Calculated properties

hydrogen interstitial (H_i) in amorphous Ga-Zn oxide with Ga:Zn = 1:1, S4 (162-atom structural model) / HISS + transition-state theory with r2SCAN prefactors (remark: a learned potential made the glass; the activation energy is too high, to judge by measurements; the highest saddle's energy is only estimated) / log10 diffusion coefficient (cm²/s) of the defect with charge +1 at T = 100 °C: -22.0 / log10 diffusion coefficient (cm²/s) of the defect with charge +1 at T = 200 °C: -17.6 / log10 diffusion coefficient (cm²/s) of the defect with charge +1 at T = 300 °C: -14.7 / log10 diffusion coefficient (cm²/s) of the defect with charge +1 at T = 400 °C: -12.6
gaseous InF3(py), name: trifluoro(pyridine)indium / binary-encounter-Bethe (BEB) theory on Hartree-Fock orbitals with an ωB97M-V threshold (remark: not checked against measurements) / total electron impact ionisation cross-section at 100 eV: 16.5 Å² / total electron impact ionisation cross-section at 200 eV: 14.4 Å² / total electron impact ionisation cross-section at 500 eV: 9.22 Å² / total electron impact ionisation cross-section at 1000 eV: 5.80 Å²
Cl_O in a-InGaZnO₄, oxygen position formerly bound to one zinc (1.96 Å) and two indium atoms (2.03, 2.08 Å) / r2SCAN (remark: a learned potential made the glass; not checked against measurements; one site in one model) / reaction energy ΔE for V_O (charge 0) + ½Cl₂ → filled site (charge +1) with E_F at the conduction band minimum (negative if favourable): -2.17 eV / reaction energy ΔE for V_O (charge +2) + ½Cl₂ → filled site (charge +1) with E_F at the conduction band minimum (negative if favourable): -2.02 eV
gas-phase reaction Co(acnac)3 → Co(acnac)2 + acnac, acnac: 4-methylamino-3-penten-2-onato / PBE0-D3(BJ) (remark: not checked against measurements; the functionals disagree widely; a ground state's spin is unsure) / bond dissociation energy at 298 K (as an enthalpy): 148.3 kJ/mol / reaction entropy ΔS_r (298 K, 1 bar): 285 J/(mol K)
Pt(MeCp)Me3 adsorbed on bare NiAl(110), coverage 1.08 per nm², intact / rev-vdW-DF2 (remark: the same calculation in r2SCAN+rVV10 missed its lab check) / E_slab+ads − E_slab − E_ads,free: -0.64 eV
Ni (space group Fm-3m), Ge on Ni's site / RPBE / m_loc (solute): 0.0 Bohr magnetons / defect-induced magnetic moment change ΔM: -2.4 Bohr magnetons
gas-phase ion-pair formation e⁻ + ZrCl(NMe2)2 → Zr(NMe2)2⁺ + Cl⁻ + e⁻ / ωB97M-V//ωB97X-D3(BJ) (remark: not checked against measurements) / thermochemical onset at 0 K: 7.35 eV
SiO2 on the polar faces of GaN, O atom (bonded to 1 Si at 1.59 Å and 1 Ga at 1.78 Å with an angle of 131°; 1.5 Å into the amorphous SiO2 from the interface at the N face (000-1) of GaN) in a stack / HSE06 ΔSCF (remark: atoms' shifts narrowly missed their lab check; one small model of the interface) / O 1s XPS peak shift towards higher binding energy from the average position inside the amorphous SiO₂: -1.24 eV